{"formula": "wurtzite-phase Al0.67Sc0.33N(0001) layer between two molybdenum (110) contacts held at the same potential", "case": "8 cation planes thick, ordered alloy with zigzag chains of the rarer cation, bcc Mo strained to fit the film, abrupt single-domain model, with 1/3 N added for each outermost cation at its top interface, polarized away from the top interface, planes counted from the interface that the polarization points away from", "xc": "r2SCAN+rVV10", "remark": "not checked against measurements; an electrode reconstructed", "average atoms-in-molecules (AIM) charge per cation in cation layer 7 [e]": 2.22, "average atoms-in-molecules (AIM) charge per cation in cation layer 8 [e]": 2.04}